{"compound": "rubidium thallium magnesium chloride (RbTlMgCl4)", "space_group": "P2_1/m, no. 11", "method": "r2SCAN+rVV10", "shortest Mg–Cl bond length [Å]": 2.30, "shortest Tl–Cl bond length [Å]": 3.17, "shortest Rb–Cl bond length [Å]": 3.23}
{"compound": "LiEr2(SO4)2F3", "space_group": "Pbcn, no. 60", "method": "r2SCAN", "shortest S–O bond length [Å]": 1.47, "shortest Li–F bond length [Å]": 1.91, "shortest Er–O bond length [Å]": 2.21, "shortest Er–F bond length [Å]": 2.23}
{"compound": "SrCa3N2I2", "space_group": "P3m1, no. 156", "method": "r2SCAN", "shortest Ca–N bond length [Å]": 2.52, "shortest Sr–N bond length [Å]": 2.60, "shortest Ca–I bond length [Å]": 3.29}
{"compound": "Li2ZnSiSe4", "space_group": "Pc, no. 7", "method": "r2SCAN", "shortest Si–Se bond length [Å]": 2.28, "shortest Zn–Se bond length [Å]": 2.44, "shortest Li–Se bond length [Å]": 2.51}
{"compound": "niobium ruthenium tin boride (Nb2Ru5SnB2)", "space_group": "P4/mbm, no. 127", "method": "r2SCAN", "shortest Ru–B bond length [Å]": 2.16, "shortest Ru–Sn bond length [Å]": 2.66, "shortest Nb–B bond length [Å]": 2.69}
{"compound": "AcScNpO6", "space_group": "P-31c", "method": "r2SCAN+U", "shortest Np–O bond length [Å]": 2.06, "shortest Sc–O bond length [Å]": 2.11, "shortest Ac–O bond length [Å]": 2.55}
{"compound": "titanium molybdenum nitride (Ti7MoN8)", "space_group": "Fm-3m, no. 225", "method": "r2SCAN", "shortest Ti–N bond length [Å]": 2.08, "shortest Mo–N bond length [Å]": 2.16}
{"compound": "cesium thallium lanthanum iodide (CsTl2LaI6)", "space_group": "R3, no. 146", "method": "r2SCAN+rVV10", "shortest La–I bond length [Å]": 3.17, "shortest Tl–I bond length [Å]": 3.40, "shortest Cs–I bond length [Å]": 3.73}
{"compound": "titanium platinum antimonide (Ti10PtSb5)", "space_group": "I422, no. 97", "method": "r2SCAN", "shortest Pt–Sb bond length [Å]": 2.64, "shortest Ti–Ti distance [Å]": 2.64, "shortest Ti–Sb bond length [Å]": 2.76}
{"compound": "Sr2SiO3Cl2", "space_group": "I4/m, no. 87", "method": "r2SCAN", "shortest Si–O bond length [Å]": 1.60, "shortest Sr–O bond length [Å]": 2.49, "shortest Sr–Cl bond length [Å]": 2.94}
{"compound": "In3SBr7", "space_group": "P3m1, no. 156", "method": "r2SCAN+rVV10", "shortest In–S bond length [Å]": 2.52, "shortest In–Br bond length [Å]": 2.70}
{"compound": "Zr5CuZn4", "space_group": "P4/mmm", "method": "r2SCAN", "shortest Zr–Cu bond length [Å]": 2.84, "shortest Zr–Zn bond length [Å]": 2.87}
{"compound": "ordered Ba0.125Sr0.5Ca0.375", "space_group": "P4/mmm, no. 123", "method": "r2SCAN", "shortest Sr–Ca bond length [Å]": 4.02, "shortest Ba–Sr bond length [Å]": 4.12}
{"compound": "KBaOF", "space_group": "R3m, no. 160", "method": "r2SCAN", "shortest Ba–O bond length [Å]": 2.55, "shortest K–F bond length [Å]": 2.77}
{"compound": "C14H11IN2S", "space_group": "P-1, no. 2", "method": "r2SCAN+rVV10", "shortest C–H bond length [Å]": 1.08, "shortest C–N bond length [Å]": 1.33, "shortest C–C distance [Å]": 1.36, "shortest C–S bond length [Å]": 1.73, "shortest C–I bond length [Å]": 2.09}
{"compound": "C12H14AgN7O3", "space_group": "C2/c", "method": "r2SCAN+rVV10", "shortest C–H bond length [Å]": 1.08, "shortest O–N bond length [Å]": 1.24, "shortest C–N bond length [Å]": 1.33, "shortest Ag–N bond length [Å]": 2.21}